Simulation summary

[DFT-r2SCAN] cubic potassium hexafluoronickelate in #225: calculated smallest direct gap = 2.383 eV